Simulation summary

Crystal & Symmetry & Case & Theory & Result & expt. \\
\hline
CuAl2-type Zr2Fe & - & Cu substitutional on Fe (CuFe), 1 out of 8 & r2SCAN meta-GGA & a-axis length 6.276 angstrom; lattice parameter c 5.694 angstrom; average distance from the dopant site to its 10 nearest neighbors 2.780 angstrom; relative variation of the volume per atom 0.633 % & - \\
MgNi4S8 & R-3m & Zn substitutional on Ni (ZnNi) (site 2 of 2), 1 out of 8 & DFT (PBE) & a-axis length 6.810 angstrom; lattice parameter c 18.09 angstrom; average distance from the dopant site to its 6 nearest neighbors 2.436 angstrom; relative variation of the volume per atom 2.496 % & - \\
Zr2GeSiO8 & I-4 & La substituting for Zr (site 2 of 2), 1 in 4 & DFT-LDA & a-axis length 4.837 angstrom; lattice parameter c 10.68 angstrom; average distance from the dopant site to its 8 nearest neighbors 2.396 angstrom; relative variation of the volume per atom 5.558 % & - \\
SrSbBr & Fdd2 & - & DFT (PBEsol) & a-axis length 4.930 angstrom; lattice parameter b 10.21 angstrom; lattice parameter c 15.94 angstrom; theoretical density 4.789 g/cm³; average nearest-neighbor distance 3.029 angstrom; shortest interatomic distance 2.889 angstrom & - \\
zincblende Si0.5Ge0.5 & - & P substitutional on Si (PSi), 1 out of 16 & DFT (PBE) & a-axis length 5.595 angstrom; average distance from the dopant site to its 4 nearest neighbors 2.439 angstrom; relative variation of the volume per atom -0.137 % & - \\
Zr5C3Si2 & C2/m & - & DFT-LDA & a-axis length 5.682 angstrom; lattice parameter b 3.281 angstrom; lattice parameter c 16.15 angstrom & - \\
ordered W0.5Mo0.5O3 & P4mm & - & DFT (PBEsol) & a-axis length 5.284 angstrom; lattice parameter c 3.987 angstrom & - \\
TiO2 & Pnma & - & r2SCAN meta-GGA & a-axis length 5.940 angstrom; lattice parameter b 3.741 angstrom; lattice parameter c 9.021 angstrom; theoretical density 2.647 g/cm³; average nearest-neighbor distance 1.831 angstrom; shortest interatomic distance 1.776 angstrom & TiO2 (rutile, P42/mnm): density = 4.2 g/cm³ (293 K) \\
TiSnS4 & C2/m & - & PBE+D3(BJ) & a-axis length 12.69 angstrom; lattice parameter b 3.522 angstrom; lattice parameter c 6.242 angstrom; theoretical density 3.987 g/cm³; average nearest-neighbor distance 2.467 angstrom; angle β between the conventional lattice vectors a and c 118.3 ° & - \\
Bi5SbTe9 & Cm & - & PBE+D3(BJ) & a-axis length 7.564 angstrom; lattice parameter b 13.10 angstrom; lattice parameter c 10.40 angstrom; theoretical density 7.686 g/cm³; average nearest-neighbor distance 3.073 angstrom; angle β between the conventional lattice vectors a and c 104.0 ° & - \\
HfZr2TiSi4 & Pm & Nb substituting for Zr (site 4 of 4), 25% Nb & r2SCAN meta-GGA & a-axis length 6.788 angstrom; lattice parameter b 3.736 angstrom; lattice parameter c 10.38 angstrom; average distance from the dopant site to its 7 nearest neighbors 2.712 angstrom; relative variation of the volume per atom -1.944 % & - \\
Ba2Ag2PBi & P-6m2 & Cs substitutional on Ba (CsBa), 12.5% Cs-doped & DFT (PBEsol) & a-axis length 4.680 angstrom; lattice parameter c 9.261 angstrom; average distance from the dopant site to its 12 nearest neighbors 3.630 angstrom; relative variation of the volume per atom 2.192 % & - \\
ZrGa3 & I4/mmm & Nb substitutional on Zr (NbZr), 1 out of 9 & DFT (PBEsol) & a-axis length 3.854 angstrom; lattice parameter c 9.016 angstrom; average distance from the dopant site to its 12 nearest neighbors 2.864 angstrom; relative variation of the volume per atom -0.977 % & - \\
magnesium metasilicate & C2/m & - & DFT (PBE) & a-axis length 12.81 angstrom; lattice parameter b 2.919 angstrom; lattice parameter c 5.635 angstrom; theoretical density 3.212 g/cm³; average nearest-neighbor distance 1.711 angstrom; angle β between the conventional lattice vectors a and c 99.96 ° & MgSiO3 (phase not stated): density = 3.18 g/cm³ \\
V3Co2NiSi3 & P3m1 & Pd substituting for Ni, 1 in 4 & DFT (PBE) & a-axis length 3.844 angstrom; lattice parameter c 9.698 angstrom; average distance from the dopant site to its 8 nearest neighbors 2.496 angstrom; relative variation of the volume per atom 1.529 % & - \\
alpha-stannous oxide & - & - & PBE+D3(BJ) & a-axis length 3.837 angstrom; lattice parameter c 4.759 angstrom; theoretical density 6.385 g/cm³; average nearest-neighbor distance 2.241 angstrom; average distance between Sn and its 4 nearest neighbours 2.241 angstrom & a = 3.8, c = 4.82 Å (B10 or B11 type), density = 6.446 g/cm³ (tetragonal) \\